DFT results

B + Y system (two neutral atoms in free space), pair potential normalized to the Coulomb repulsion of the bare nuclei, lowest electronic state obtained
functional: scalar-relativistic r2SCAN
remark: not checked against measurements
screening function Φ(R = 1.5 Å): 0.00127
screening function Φ(R = 1.6 Å): 0.000457
screening function Φ(R = 1.8 Å): -0.000626
screening function Φ(R = 2 Å): -0.00168

rhodium silicide (RhSi) (Pnma), freestanding [010]-oriented nanowire, 0.58 nm in diameter,, 6 atoms per unit cell, composition Rh3Si3, T = 300 K, transport along the wire axis
functional: r²SCAN
remark: not checked against measurements
Sharvin conductance at a Fermi-level offset of -0.2 eV: 2.02 G₀
Sharvin conductance at a Fermi-level offset of -0.1 eV: 2.00 G₀
Sharvin conductance at a Fermi-level offset of +0.1 eV: 1.60 G₀
Sharvin conductance at a Fermi-level offset of +0.2 eV: 1.75 G₀

Ga-Zn-O in the amorphous phase (Ga:Zn at. ratio 1:5), O atom (bonded to 4 Zn; 3.57 Å from the defect) (the higher in coupling of 2 such) at an O vacancy holding one H (charge -1; as H on metal; the missing O was bonded to 4 Zn; nearest metals Zn at 1.4 Å, Zn at 1.6 Å, Zn at 1.8 Å, Zn at 2.2 Å and Zn at 3.6 Å)
functional: HSE06 on r2SCAN geometries
remark: such values missed their lab check; a learned potential made the glass; metals trap two of the electrons, and in HSE06 such forms are almost never as stable as charge +1
C_Q(¹⁷O): 3.42 MHz

tBuNH2 adsorbed on bare anatase TiO2(101), 0.86 intact molecules per nm²
functional: r2SCAN+rVV10
net Bader charge of the adsorbate: 0.12 e
vacuum level shift upon adsorption: -0.81 eV

Ga-Zn-O in the amorphous phase (Ga:Zn at. ratio 1:1), O atom (neighbours Ga at 1.82 Å (which has 4 O), Zn at 1.97 Å (3 O), Zn at 1.98 Å (4 O); 2.76 Å from the defect) at interstitial H (charge -1; as H on metal; nearest metals Zn at 1.7 Å, Zn at 1.9 Å, Ga at 2.4 Å, Ga at 3.2 Å and Zn at 3.3 Å)
functional: r²SCAN
remark: not checked against measurements; a learned potential made the glass; usually not the lowest form at this charge; without the cell's charged background, about 0.2 eV higher per unit of positive charge; with the core hole its sign may differ
initial-state oxygen 1s core-electron binding energy minus its mean value in the film without defects: -0.49 eV
O 1s binding energy shift in the initial-state approximation, relative to the same atom without the defect: -0.33 eV

8-layer stack of H-MoTe2 in AbA BcB CaC AbA BcB CaC AbA BcB stacking, stacking listed bottom to top, anions in uppercase
functional: rev-vdW-DF2
remark: not checked against measurements
difference in mean electrostatic potential at the atomic sites (layer 2 minus layer 1, counted from the bottom): -47.6 mV
difference in mean electrostatic potential at the atomic sites (layer 3 minus layer 2, counted from the bottom): -58.3 mV
difference in mean electrostatic potential at the atomic sites (layer 4 minus layer 3, counted from the bottom): -58.1 mV
difference in mean electrostatic potential at the atomic sites (layer 5 minus layer 4, counted from the bottom): -58.0 mV
difference in mean electrostatic potential at the atomic sites (layer 6 minus layer 5, counted from the bottom): -57.9 mV
difference in mean electrostatic potential at the atomic sites (layer 7 minus layer 6, counted from the bottom): -58.1 mV

amorphous HfO2 with 6.7 OH per nm², CF3C2H4SH adsorbed, 1.19 nm² cell, gas at 10 Pa
functional: transition-state theory on ωB97M-V//r2SCAN+rVV10
remark: not checked against measurements; one patch of a glass that a learned potential made
common logarithm of the fraction of sites occupied by the intact molecule at equilibrium at 250 °C, disregarding reactions: -4.1

amorphous InGaZnO4 with 6.9 OH per nm², Sn atom (bonded to 4 N, and to O of the surface) of intact adsorbed Sn(NMe2)4, coverage 0.86 per nm²
functional: r2SCAN on r2SCAN+rVV10 geometries
remark: one small patch, and a learned potential made the glass; the surface is metastable, as it has a lower form; at best metastable, as a reacted form is lower
ground-state q_Bader(Sn): 2.17 e
net Bader charge of the core-ionized tin atom, core-hole charge included: 2.36 e
increase in the adsorbate's Bader electron population with the core hole (an overestimate of the charge transfer): 0.21

step from cyclo[C(CH(CH2)2)CCHC(CH3)(O)CCH]* and O* (initial state) to cyclo[C(CH(CH)(CH2))CCHC(CH3)(O)CCH]* and OH* (final state) on the Ru(10-15) facet
functional: harmonic transition-state theory on rev-vdW-DF2
remark: this method missed its lab check on barriers
log10 of the forward rate coefficient in s⁻¹ per surface site at 200 °C, for unit coverages of the reactants: -2.9
log10 of the forward rate coefficient in s⁻¹ per surface site at 300 °C, for unit coverages of the reactants: -0.1
log10 of the forward rate coefficient in s⁻¹ per surface site at 400 °C, for unit coverages of the reactants: 1.9
log10(k_rev/s⁻¹) at 300 °C, per site at unit coverages: -0.1

Rh_2 on fully CH3-terminated Si(111) (one CH3 on each top Si atom), prior to any reaction with the substrate
functional: r2SCAN+rVV10
remark: this method missed its lab check; may include a change of the surface itself; a lower flat form between the capping groups may have been missed; rests on an intact structure that is metastable against reacting with the surface
energy of the heaped or upright form less the flat-lying form: -1.27 eV

Mo(110)-(2×1) with 0.5 ML of O in threefold hollow sites, I atom (bonded to 3 Mo of the surface; one of 2 alike) of reacted SiH2I2 (split into SiH2 (on O) and 2 × I (on Mo)), areal coverage of 0.89 per square nanometer
functional: PBEsol ΔSCF on r2SCAN+rVV10 geometries
remark: its lab check passed, but had no case like this; other products may be lower
BE(I 3d5/2) relative to the Fermi edge with single-line experimental calibration: 619.68 eV

(B, Lu)-codoped w-AlN with B on 8.33% and Lu on 8.33% of cation sites, fully relaxed, single Al40B4Lu4N48 SQS
functional: r²SCAN
open-circuit longitudinal sound velocity along the c axis: 9.42 km/s

hexagonal ZnO (P63mc) in which Ga substitutes for 2.08% of the Zn (dopant concentration 8.8×10²⁰ cm⁻³), regularly spaced neutral dopants, constrained to the pristine r2SCAN cell, no SO coupling
functional: r²SCAN
remark: the same calculation in HSE06 missed its lab check
m_opt,∥c (undoped host, RBA, matched electron concentration): 0.425 m_0
optical effective mass perpendicular to the c axis (undoped host, rigid bands, same electron concentration): 0.444 m_0

an O vacancy with added H near the interface of amorphous Al2O3 on amorphous SiO2, 0.6 Å into the amorphous Al2O3 from interface 1
functional: HSE06
remark: one site in one model; includes a wider rearrangement of the stack; not checked against measurements
DFT reaction energy of passivation against H2 molecules, EF at mid-gap in amorphous Al2O3 (negative values exothermic): -2.18 eV

Be + Ge system (two neutral atoms in free space), lowest state found, E(AB) − E(A) − E(B)
functional: scalar-relativistic Hartree-Fock
remark: not checked against measurements
interaction energy ΔE_int at 0.8 Å: 64.10 eV
interaction energy ΔE_int at 0.9 Å: 42.56 eV
interaction energy ΔE_int at 1 Å: 29.39 eV
interaction energy ΔE_int at 1.1 Å: 20.55 eV
interaction energy ΔE_int at 1.2 Å: 14.36 eV
interaction energy ΔE_int at 1.3 Å: 9.938 eV

bare Cu(111), reaction aniline → NHPh* + H* (by N-H scission), 0.88 nm² cell
functional: RPBE//r2SCAN+rVV10
remark: r2SCAN+rVV10 missed its lab check on barriers
ΔE‡ (from the adsorbed state): 1.80 eV
energy of the transition state with respect to the separated reactants: 2.31 eV

Bi-doped polar orthorhombic HfO2 (Pca2₁) with Bi on 6.25% of cation sites and charge-compensating vacancies on 1.56% of O sites, stress-free, single Hf30Bi2O63 special quasirandom structure, lowest-barrier path found without constraints for polarization reversal in 32 formula units
functional: HSE06 on r2SCAN+rVV10 geometries
remark: not checked against measurements
ferroelectric switching barrier: 63.4 meV per formula unit

clean NiSi(010) (Pnma setting, b the shortest axis), C atom (in CH3Ga; bonded to 3 H and Ga) of reacted GaMe3 (split into CH3Ga (on Ni and Si) and 2 × CH3 (on Si)), areal coverage of 0.89 per square nanometer
functional: PBEsol ΔSCF on r2SCAN+rVV10 geometries
remark: not checked against measurements; the thin slab distorts; the surface is metastable, as it has a lower form; other products may be lower
C 1s core-level shift relative to C bonded to 3 H and Ga in gas-phase GaMe3, with the work function of the adsorbate-free surface added: -1.32 eV

the aqueous equilibrium [VO(O2)(OH)2]⁻ + H2O2 ⇌ [VO(O2)2(H2O)]⁻ + H2O, ligand, in any protonation state: peroxide
functional: r2SCAN-D4/SMD//B3LYP-D4 with no outer waters
remark: not checked against measurements, and ωB97M-V/SMD's mean absolute error on binding constants is 8.1 log units
log K at 25 °C: 6.2

wurtzite Al0.75Sc0.25N with La on 8.33% of the cation sites, (0001) film at 0% biaxial strain, one quasi-random Al32Sc12La4N48 cell, single domain
functional: r2SCAN+rVV10
remark: not checked against measurements
piezoelectric tensor element e33: 2.26 C/m²
piezoelectric tensor element e31: -0.65 C/m²
piezoelectric tensor element e15: -0.44 C/m²
effective piezoelectric stress coefficient e31,f of a clamped film: -1.79 C/m²

perovskite CaTiO3 with 7 Zr for Ti in 8 formula units, one quasi-random cell, stress-free, space group P-1, pseudocubic axes a ≤ b ≤ c
functional: PBEsol on r2SCAN+rVV10 geometries
remark: not checked against measurements
⟨Z*aa⟩ of Ti: 6.18 e
bb component of the Born effective charge tensor averaged over Ti sites: 6.11 e
average c-axis Born charge of titanium: 6.31 e
⟨Z*aa⟩ of O: -2.74 e
bb component of the Born effective charge tensor averaged over O sites: -2.80 e
average c-axis Born charge of oxygen: -2.81 e

amorphous In-Ga-Zn oxide (In:Ga:Zn = 5:1:6), O atom (of a hydroxyl; neighbours Zn at 2.09 Å (which has 4 O), In at 2.32 Å (6 O), In at 2.39 Å (5 O); H at 0.968 Å; 0.97 Å from the defect) at interstitial H (charge +1; as a hydroxyl; nearest metals Zn at 2.6 Å, In at 2.7 Å, In at 2.7 Å, In at 2.9 Å and Zn at 2.9 Å)
functional: LAK with a full core hole on r2SCAN geometries
remark: such values missed their lab check; a learned potential made the glass
O K-edge onset energy relative to that of the same atom in the defect-free cell: 1.60 eV
E_centroid(with defect) − E_centroid(without defect) for the same atom's O K-edge absorption: 0.71 eV

aqueous conversion of [CoF3(OH)(H2O)2]⁻ (octahedral, singlet) to [CoF3(OH)(H2O)]⁻ (trigonal bipyramidal, quintet), equation balanced using liquid H2O
functional: PBE0-D3(BJ)/SMD//B3LYP-D4 with no outer waters
remark: not checked against measurements; a species may have a lower form
standard Gibbs free energy change at 25 °C: -67.2 kJ mol⁻¹

amorphous Al2O3 surface bearing 7.2 OH groups per nm², reaction [C2H3O2]* + Mo(CO)6 → [C2H3O2]Mo(CO)5* + CO at a full inhibitor layer of acetic acid (bound by AcOH + OH* → C2H3O2* + H2O; 5.4 per nm²), supercell area 1.11 nm², p_gas = 10 Pa
functional: transition-state theory on optB88-vdW//r2SCAN+rVV10
remark: not checked against measurements; one patch of a glass that a learned potential made; the reference layer relaxed to a lower form; the slab has a lower form; with estimated vibrations
log10 of net reaction events per site per second at 150 °C, disregarding competing reactions: -7.1
log10 of net reaction events per site per second at 250 °C, disregarding competing reactions: -5.7
log10 of net reaction events per site per second at 350 °C, disregarding competing reactions: -4.7